With SevenNet-0 (machine-learned potential), we obtain for Hf2CAs (space group P63/mmc) a heat of formation of -1.04 eV atom⁻¹.

With DFT-HSE06, we obtain for NbZr2Ru4Ge2Si2 (space group Immm) a heat of formation of -0.79 eV atom⁻¹.